α-cristobalite SiO$_2$(101) surface with 4.9 single silanol groups/nm², reaction O-GaMe2* + AcOH → O-GaMe(OAc)* + CH4 (co-reactant's ligand exchange; following O-H* + GaMe3 → O-GaMe2* + CH4; the grafted Ga is bonded to one O and one OH of the surface), slab area 1.63 nm² per cell by transition-state theory on HSE06-D3(BJ)//r2SCAN+rVV10 with a ωB97M-V cluster correction (remark: r2SCAN+rVV10 missed its lab check on barriers) => log10 of the pseudo-first-order rate constant (s⁻¹) for reaction of a free site with the gas at 1 Torr and 200 °C 1.5, log10 of the pseudo-first-order rate constant (s⁻¹) for reaction of a free site with the gas at 1 Torr and 300 °C 1.3, log10 of the pseudo-first-order rate constant (s⁻¹) for reaction of a free site with the gas at 1 Torr and 400 °C 1.2, log10(k/s⁻¹) from the adsorbed state at 100 °C 1.8, log10(k/s⁻¹) from the adsorbed state at 200 °C 4.1, log10(k/s⁻¹) from the adsorbed state at 300 °C 5.6
(111) crystal plane of beta-phase PbF$_2$, as a surface, ligand transfer F* + SiCl2(CH3)2 → Cl* + SiFCl(CH3)2, which hands Cl to a top Pb atom (originally bonded to 7 F), 1.35 nm^2 surface supercell by transition-state theory on r2SCAN+rVV10 (remark: this method missed its lab check on barriers; a barrierless path may exist; a lower path may exist) => log10 of the rate of passing over the activation barrier in s⁻¹ per available site, gas reactant at 1 Torr, 150 °C 2.7, log10 of the rate of passing over the activation barrier in s⁻¹ per available site, gas reactant at 1 Torr, 250 °C 2.3, log10 of the rate of passing over the activation barrier in s⁻¹ per available site, gas reactant at 1 Torr, 350 °C 2.0, log k (k in s⁻¹) for barrier crossing from the initial state at 150 °C 9.2, log k (k in s⁻¹) for barrier crossing from the initial state at 250 °C 9.7, log k (k in s⁻¹) for barrier crossing from the initial state at 350 °C 10.0
Ge(001)-(2×1):Cl, reaction GeCl2(g) + Cl* → GeCl3* (insertion in a surface bond) at a surface Ge atom, periodic surface cell, 2.56 nm² by transition-state theory on rev-vdW-DF2//r2SCAN+rVV10 (remark: not checked against measurements) => log10 of the gas-surface reaction rate in s⁻¹ per free site at a reactant gas pressure of 1 Torr and 300 °C -1.9, log10 of the gas-surface reaction rate in s⁻¹ per free site at a reactant gas pressure of 1 Torr and 400 °C -1.4, log10 of the gas-surface reaction rate in s⁻¹ per free site at a reactant gas pressure of 1 Torr and 500 °C -1.1, log10(k/s⁻¹) from the adsorbed state at 300 °C 7.2, log10(k/s⁻¹) from the adsorbed state at 400 °C 7.9, log10(k/s⁻¹) from the adsorbed state at 500 °C 8.4
β-Si$_3$N$_4$(0001) bearing 6.0 NH$_2$ groups and 6.0 NH groups per nm², reaction N-SiH(NMe2)2* + NH2 → N-SiH(NH2)(NMe2)* + NMe2 (ligand's substitution by a radical; following N-H* + SiH(NMe2)3 → N-SiH(NMe2)2* + HNMe2; the grafted Si is bonded to one NH of the surface), periodic surface cell, 1.50 nm² by transition-state theory on rev-vdW-DF2//r2SCAN+rVV10 (remark: not checked against measurements; a barrierless path may exist) => log10 of the gas-surface reaction rate in s⁻¹ per free site at a reactant gas pressure of 1 Torr and 100 °C 3.9, log10 of the gas-surface reaction rate in s⁻¹ per free site at a reactant gas pressure of 1 Torr and 200 °C 3.5, log10 of the gas-surface reaction rate in s⁻¹ per free site at a reactant gas pressure of 1 Torr and 300 °C 3.2, log10 of the gas-surface reaction rate in s⁻¹ per free site at a reactant gas pressure of 1 Torr and 400 °C 3.1
(100) crystal plane of beta-phase ZrF$_4$, as a surface, ligand transfer F* + HBr → Br* + HF, which hands Br to a top Zr atom (originally bonded to 6 F), 1.54 nm^2 surface supercell by transition-state theory on rev-vdW-DF2//r2SCAN+rVV10 (remark: r2SCAN+rVV10 missed its lab check on barriers; a barrierless path may exist; the products lie above the transition state) => log10 of the rate of passing over the activation barrier in s⁻¹ per available site, gas reactant at 1 Torr, 150 °C 1.1, log10 of the rate of passing over the activation barrier in s⁻¹ per available site, gas reactant at 1 Torr, 250 °C 1.3, log10 of the rate of passing over the activation barrier in s⁻¹ per available site, gas reactant at 1 Torr, 350 °C 1.4, log10(k/s⁻¹) from the adsorbed state at 150 °C 6.9, log10(k/s⁻¹) from the adsorbed state at 250 °C 8.0, log10(k/s⁻¹) from the adsorbed state at 350 °C 8.7
Si(100)-(2×1), with one H on each dimer atom, reaction Si-H* + BCl3 → Si-Cl* + BHCl2 (ligand's swap with surface hydrogen), 1.18 nm² cell by transition-state theory on HSE06-D3(BJ)//r2SCAN+rVV10 with a ωB97M-V cluster correction (remark: not checked against measurements) => log10 of the pseudo-first-order rate constant (s⁻¹) for reaction of a free site with the gas at 1 Torr and 100 °C -4.4, log10 of the pseudo-first-order rate constant (s⁻¹) for reaction of a free site with the gas at 1 Torr and 200 °C -3.2, log10 of the pseudo-first-order rate constant (s⁻¹) for reaction of a free site with the gas at 1 Torr and 300 °C -2.4, log10 of the pseudo-first-order rate constant (s⁻¹) for reaction of a free site with the gas at 1 Torr and 400 °C -1.8, log10(k/s⁻¹) from the adsorbed state at 100 °C 2.2, log10(k/s⁻¹) from the adsorbed state at 200 °C 4.2
clean GaAs(110), reaction Bi(CH3)3(g) → Bi(CH3)2* + CH3* (dissociative adsorption; Bi(CH3)2 goes to the As atom and CH3 to the Ga atom) at two bonded surface atoms (bare Ga and bare As), 1.35 nm² cell by transition-state theory on r2SCAN+rVV10 (remark: this method missed its lab check on barriers) => log10 of the gas-surface reaction rate in s⁻¹ per free site at a reactant gas pressure of 1 Torr and 400 °C -2.3, log10 of the gas-surface reaction rate in s⁻¹ per free site at a reactant gas pressure of 1 Torr and 550 °C -1.8, log10 of the gas-surface reaction rate in s⁻¹ per free site at a reactant gas pressure of 1 Torr and 700 °C -1.4, log10(k/s⁻¹) from the adsorbed state at 400 °C 3.7, log10(k/s⁻¹) from the adsorbed state at 550 °C 5.3, log10(k/s⁻¹) from the adsorbed state at 700 °C 6.4
AlN(000$\bar{1}$) covered with H, reaction InCH3(g) + H* → InH(CH3)* (insertion in a surface bond) at a surface N atom, H on 75% of the outermost-layer atoms, 1.00 nm² cell by transition-state theory on r2SCAN+rVV10 (remark: not checked against measurements) => log10 of the pseudo-first-order rate constant (s⁻¹) for reaction of a free site with the gas at 1 Torr and 1100 °C 1.7, log10 of the pseudo-first-order rate constant (s⁻¹) for reaction of a free site with the gas at 1 Torr and 1350 °C 2.0, log10 of the pseudo-first-order rate constant (s⁻¹) for reaction of a free site with the gas at 1 Torr and 1600 °C 2.2, log10(k/s⁻¹) from the adsorbed state at 1100 °C 8.2, log10(k/s⁻¹) from the adsorbed state at 1350 °C 9.0, log10(k/s⁻¹) from the adsorbed state at 1600 °C 9.6